Computed values

SiHCl$_{3}$(ads) → SiCl$_{3}$(ads) + H(ads) on C54 TiSi$_{2}$(111) (Si termination, CH$_{3}$ precoverage 8.8 nm⁻²), 1.36 nm² cell / r²SCAN+rVV10//rev-vdW-DF2 (remark: the same calculation in rev-vdW-DF2 missed its lab check on clean surfaces' barriers; the barrier may be too high, as the path starts above the reactants' lowest state; the surface itself rearranges; the layer rearranges into a higher form than its reference, and a lower one may exist; may include a further rebuilding of the surface; a lower path, on which other bonds change too, may exist; the barrier may be too low, as DFT didn't follow the whole path) / apparent activation energy relative to the gas-phase reactant 1.40 eV
the reaction cyclo[C(CO)CHCHCHCH]* + O* → cyclo[C(CO)CCHCHCH]* + OH* on Pt(111) / harmonic transition-state theory on RPBE//rev-vdW-DF2 / log10 of the forward reaction rate per site in s⁻¹ at unit coverages and 200 °C -0.9 / log10 of the forward reaction rate per site in s⁻¹ at unit coverages and 300 °C 1.7 / log10 of the forward reaction rate per site in s⁻¹ at unit coverages and 400 °C 3.5 / 300 °C reverse rate constant per site at unit coverages, log10(k/s⁻¹) 4.4
α-SiO$_{2}$ (cristobalite) (101) functionalized with 4.9 NH$_{2}$ groups per nm², etch step (*O)2Si(OH)2 + H2O(g) → (*O)Si(OH)3 + *OH (H2O breaking the Si-O back bond; once the site has reacted with 1 H2O), 1.63 nm² cell / r²SCAN+rVV10 (remark: not checked against measurements; the surface is metastable, as it has a lower form) / adsorption energy E$_{ads}$ before reaction (negative = exothermic) -0.56 eV / ΔE$_{rxn}$ from isolated reactants to product 0.05 eV / relative energy of the product at the best site found (separated reactants as zero) -0.31 eV
cubic SrTiO3 (Pm-3m) with Cl on 4.17% of the O sites (2.1×10²¹ cm⁻³), periodic array of neutral dopants, at the undoped r2SCAN lattice, no spin-orbit coupling / TASK on r²SCAN geometries (remark: not checked against measurements; forms that distort the whole host were lower) / impurity potential seen by electrons 0.09 eV from E$_{C}$ at a crystal momentum transfer of 0.80 Å⁻¹ (rms matrix element × V$_{cell}$) 36 eV Å³